The (N_i + Ti_Hf) complex in monoclinic HfO2 (P21/c) (charge 0, spin 1/2, about C1 symmetry, nucleus: O with 1 N at 1.32 Å, 1 Ti at 1.94 Å and 2 Hf at 2.54 to 2.81 Å, part of the defect, 1.32 Å from the atom with the most spin) was studied in PBEsol on HSE06 geometries (remark: this charge is never the stable one), where its isotropic ¹⁷O hyperfine coupling a equals -13.4 MHz, its axial ¹⁷O hyperfine coupling b (A∥ = a + 2b) equals -57.4 MHz, its quadrupole coupling eQVzz/h of ¹⁷O equals -7.73 MHz and its net spin on the atom (in its Voronoi cell) equals 0.330 electrons. Within r2SCAN + T-matrix and Boltzmann transport, the Li_i defect in diamond (C) (charge-neutral paramagnetic centers with 1 unpaired electron, N_def = 1×10^20 cm^-3) (remark: this method missed its lab check; leaves out scattering by the defect's spin or reorientation) is found to have a mean phonon-defect scattering rate from the force-constant change alone (4 THz) of 0.12 ns⁻¹, a mean phonon-defect scattering rate from the force-constant change alone (6 THz) of 0.66 ns⁻¹, a mean phonon-defect scattering rate from the force-constant change alone (8 THz) of 2.3 ns⁻¹, a mean phonon-defect scattering rate from the force-constant change alone (12 THz) of 16 ns⁻¹, a mean phonon-defect scattering rate from the force-constant change alone (16 THz) of 66 ns⁻¹ and a mean phonon-defect scattering rate from the force-constant change alone (24 THz) of 89 ns⁻¹. Within PBEsol on HSE06 geometries, the (Si_Zr + Ca_Zr) complex in monoclinic O2Zr (P21/c) (-1 charge state, S = 1/2, symmetry close to C1) (remark: this charge is never the stable one) is found to have a net spin on all the Ca atoms of 0.01 electrons, a net spin on all the O atoms of 1.01 electrons, a net spin on all the Si atoms of 0.00 electrons and a net spin on all the Zr atoms of -0.01 electrons. Within r2SCAN, mode I cleavage on (110) in cubic TeZn (F-43m) (zinc and tellurium in the top layer of each fracture surface, split between planes spaced 2.16 Å apart) is found to have a traction (at a rigid opening of 0.15 Å) of 4.62 GPa, a traction (at a rigid opening of 0.3 Å) of 7.18 GPa, a traction (at a rigid opening of 0.45 Å) of 8.39 GPa, a traction (at a rigid opening of 0.6 Å) of 8.78 GPa, a traction (at a rigid opening of 0.8 Å) of 8.11 GPa and a traction (at a rigid opening of 1.05 Å) of 6.78 GPa. Within HSE06 on r2SCAN geometries, Zn2SnO4 (P4122) with Ti on 12.5% of the Zn sites (3.1×10²¹ cm⁻³) (periodic array of neutral dopants, site beside 6 O, at the undoped r2SCAN lattice, no spin-orbit coupling) (remark: not checked against measurements; the valence band edge is ill-defined) is found to have a mean energy of the minority-spin Ti d level in the conduction band (above the valence band edge) of 6.42 eV, a bottom of the minority-spin Ti d level in the conduction band (above the valence band edge) of 5.85 eV, a top of the minority-spin Ti d level in the conduction band (above the valence band edge) of 7.31 eV, a filling of the minority-spin Ti d level in the conduction band of 0.0 % and a share on Ti of the minority-spin Ti d level in the conduction band of 59 %. the ligand-elimination step Ni(CH2CHCH2)* + H* → Ni* + CH3CHCH2* on Ni(111) was studied in optB88-vdW//rev-vdW-DF2 (remark: this method puts whole depositions too far uphill), where its reaction energy (each species adsorbed separately) equals 0.38 eV. Within harmonic transition-state theory on optB88-vdW//rev-vdW-DF2, the reaction Ti(cyclo[CCHCHCHCHCH])(C6H6)* → Ti(C6H6)* + cyclo[CCHCHCHCHCH]* on Si/Ti-terminated C54-TiSi2(131) (axes a < b < c) (remark: the same calculation in rev-vdW-DF2 missed its lab check on barriers) is found to have a log10 of the forward rate constant in s⁻¹ (200 °C) of 4.3, a log10 of the forward rate constant in s⁻¹ (300 °C) of 5.8, a log10 of the forward rate constant in s⁻¹ (400 °C) of 6.8 and a log10 of the backward rate constant in s⁻¹ (300 °C, per site at unit coverages) of 5.0. Within r2SCAN, cubic AsIn (F-43m) (constant hydrostatic P = 4 GPa, tension ∥ [100], other σ_ij relaxed, σ and ε referenced to the state under P alone) is found to have a stiffness of the softest long-wavelength acoustic wave (at 17.5% tensile strain) of 2.8 GPa. Within r2SCAN+rVV10, a short-circuited ZrN(111)/ZnO(0001)/ZrN(111) capacitor with a wurtzite film and Zr-terminated electrodes (8 cation planes thick, rock-salt ZrN strained to fit the film, single domain, planes counted from the interface that the polarization points away from) (remark: not checked against measurements; an interface reacted) is found to have a density of states at the Fermi level in cation plane 1 of 0.30 per eV per cation, a density of states at the Fermi level in cation plane 2 of 0.017 per eV per cation, a density of states at the Fermi level in cation plane 3 of 0.0015 per eV per cation, a density of states at the Fermi level in cation plane 4 of 0.00012 per eV per cation, a density of states at the Fermi level in cation plane 5 of 0.00044 per eV per cation and a density of states at the Fermi level in cation plane 6 of 0.0056 per eV per cation. a regular Ga-O bond near the interface of HfO2 on GaN(0001) (0.0 Å into the GaN from interface 1, the Ga face, (0001), of GaN against HfO2, total charge 0, reaction: among the atoms of Ga-O + H2, a step that breaks O-Hf, O-Hf, Hf-O, Hf-O, Hf-H, Hf-O, O-Hf and H-H and forms O-H, O-Hf, Hf-O, O-Hf, Hf-O, Hf-O, Hf-H and Hf-O) was studied in RPBE (remark: one path at one site in one model; a more direct path may be much lower; may include a change elsewhere in the stack; the top is that of the reactants' approach, before the bond breaks; not checked against measurements), where its energy of the transition state relative to the neutral site alone and H2 in the gas equals 1.53 eV. Within HSE06, an O atom (bonded to 2 Si at 1.60 to 1.76 Å with an angle of 116°; 2.9 Å from the defect's centre; 0.4 Å into the amorphous SiO2 from the interface at the C face (000-1) of 4H-SiC) at a Si vacancy (charge -1; spin moment 1 μB; 1.4 Å into the 4H-SiC from the interface at the C face (000-1) of 4H-SiC) in a stack of SiO2 on the {0001} faces of 4H-SiC (remark: one small model of the interface; atoms move off their sites) is found to have an intrinsic-atomic-orbital (IAO) charge of O (ground state) of -0.95 e. Within r2SCAN with half a core hole, a random O atom in amorphous oxide with a metal composition of In:Ga:Zn = 5:1:3 (without defects) (remark: such values missed their lab check; a learned potential made the glass) is found to have an onset of the O K-edge absorption (where the cross-section reaches 0.25 Mb, with 1 eV broadening, calibrated to ZnO's measured peak, mean over the 5 sites where it's bonded to 2 In and 1 Zn) of 531.15 eV, an onset of the O K-edge absorption (where the cross-section reaches 0.25 Mb, with 1 eV broadening, calibrated to ZnO's measured peak, mean over the 10 sites where it's bonded to 2 In and 2 Zn) of 531.56 eV, an onset of the O K-edge absorption (where the cross-section reaches 0.25 Mb, with 1 eV broadening, calibrated to ZnO's measured peak, mean over the 8 sites where it's bonded to 3 In and 1 Zn) of 531.46 eV, an onset of the O K-edge absorption (where the cross-section reaches 0.25 Mb, with 1 eV broadening, calibrated to ZnO's measured peak, mean over the 3 sites where it's bonded to 1 In, 1 Ga and 2 Zn) of 532.01 eV and an onset of the O K-edge absorption (where the cross-section reaches 0.25 Mb, with 1 eV broadening, calibrated to ZnO's measured peak, mean over the 3 sites where it's bonded to 1 In and 3 Zn) of 531.76 eV. H3O⁺-mediated hydrolysis of the Si-H bond of the Si(GeH3)3-H cluster (model for SiGe) in water (adduct-free direct pathway, 1 M etchant, 3 added explicit waters) was studied in r2SCAN-D4/SMD//B3LYP-D4 (remark: this method missed its lab check; probably too high, as the hydronium must stay beside the bond), where its Gibbs energy of the reactant complex relative to the separated reactants (25 °C) equals 36.5 kJ/mol, its Gibbs energy of the transition state relative to the separated reactants (Si-O forms, Si-H breaks and 3 H transfers, 25 °C) equals 130.5 kJ/mol and its Gibbs energy of the product complex relative to the separated reactants (25 °C) equals 0.4 kJ/mol. An ordered alloy with indium at a site fraction x = 1/16 on the tungsten sublattice of W (Im-3m) (neutral W15In supercell, space group Pm-3m, uniaxial tension along [100], transverse stresses relaxed) was studied in r2SCAN, where its transverse strain (along [010], at 15% tensile strain) equals -4.8 %, its transverse strain (along [010], at 17.5% tensile strain) equals -5.7 %, its transverse strain (along [010], at 18.1% tensile strain) equals -5.9 %, its transverse strain (along [010], at 18.8% tensile strain) equals -6.2 %, its transverse strain (along [010], at 19.4% tensile strain) equals -6.5 % and its transverse strain (along [010], at 20% tensile strain) equals -6.8 %. Within DD-PBE0 on HSE06 geometries, the Mn_Ga defect in AsGa (net charge -1, spin state S = 5/2, defect symmetry ~Td) is found to have a net spin on all the As atoms of 0.24 electrons, a net spin on all the Ga atoms of 0.22 electrons and a net spin on all the Mn atoms of 4.54 electrons. Within PBEsol, hcp Ru (21-31) twin boundary, Cr segregant (one impurity atom per 0.93 nm²) (remark: only its sign in r2SCAN was checked against measurements) is found to have a Rice-Wang change in the work of separation per solute atom (negative if embrittling) (solute left where the cleavage finds it) of 0.40 eV. The reaction GaCl3(g) → GaCl2* + Cl* (dissociative adsorption; GaCl2 goes to the As atom and Cl to the Al atom) at two bonded surface atoms (bare Al and bare As) on pristine AlAs(110) (lateral cell size 1.36 nm²) was studied in r2SCAN+rVV10 (remark: the saddle may be that of another motion), where its change in the cell's outward dipole (at the transition state, from the surface before the step) equals -0.13 e Å. The Au_Ga defect in GaP (charge +1, spin 3/2, about Td symmetry, nucleus: P with 4 Ga at 2.36 to 2.37 Å, 5.95 Å from the atom with the most spin, mean of 12 alike) was studied in r2SCAN on HSE06 geometries (remark: the ground state is unsure; the isotropic part lacks core polarization), where its isotropic ³¹P hyperfine coupling a equals 13.5 MHz and its axial ³¹P hyperfine coupling b (A∥ = a + 2b) equals 5.21 MHz. dissociation of adsorbed SiCl3CH3 into adsorbed CH3 and SiCl3 on the (110) surface of tetragonal MoSi2, Mo/Si-terminated was studied in RPBE//rev-vdW-DF2 (remark: not checked against measurements), where its reaction energy (each species adsorbed separately) equals 0.52 eV. Within optB88-vdW//rev-vdW-DF2, the reaction Rh(EtCp)(cod)* → Rh(EtCp)* + cod* on Rh(211) precovered with 1.1 (EtCp) per nm² (1.78 nm² cell, cod: 1,5-cyclooctadiene) (remark: the same calculation in rev-vdW-DF2 missed its lab check on clean surfaces' barriers; the clean surface was searched harder than the layer; DFT didn't follow the whole path; the clean surface's value is doubtful) is found to have an energy of the transition state less that on the clean surface, both relative to the gas of 0.25 eV. the transition state of the gas-phase protolysis Mo((CH3)3CN)2Cl2 + N2H4 → Mo((CH3)3CN)2(NH2NH)Cl + HCl (singlet channel, step 1 out of 2) was studied in ωB97X-D3(BJ), where its H-Cl distance (bond that the reaction forms) equals 1.91 Å and its H-Cl Mayer bond order (bond that the reaction forms) equals 0.30. The Cd_Pb defect in clausthalite (PbSe) was studied in HSE06 (remark: this method missed its lab check), where its only stable charge equals 0.00 e. Within rev-vdW-DF2, SiHCl3* → SiCl3* + H* over Si-terminated CoSi2(111) in the presence of 6.3 CH2CHCH2 per nm² (lateral cell area: 1.12 nm²) (remark: this method missed its lab check on clean surfaces' barriers; the barrier may be too high, as the path starts above the reactants' lowest state; the surface itself rearranges; the layer rearranges into a higher form than its reference, and a lower one may exist; the search may have missed a lower arrangement of the layer; the barrier may be too low, as DFT didn't follow the whole path) is found to have an energy of the transition state relative to the gas-phase reactant of 1.74 eV. Within r2SCAN, an O atom (neighbours Zn at 1.93 Å (which has 3 O), In at 2.19 Å (6 O), In at 2.20 Å (6 O), In at 2.32 Å (5 O); 2.56 Å from the defect) at an O vacancy (charge +2; the missing O was bonded to 2 In and 2 Zn; nearest metals Zn at 2.4 Å, In at 2.5 Å, Zn at 2.7 Å, In at 2.8 Å and Zn at 2.9 Å) in amorphous In-Zn oxide (In:Zn = 1:1) (remark: not checked against measurements; a learned potential made the glass; without the cell's charged background, about 0.2 eV higher per unit of positive charge; with the core hole its sign may differ) is found to have an initial-state O 1s binding-energy shift (relative to its element's mean in the defect-free film) of 0.53 eV and an initial-state O 1s binding-energy shift (relative to the same atom without the defect) of 0.77 eV.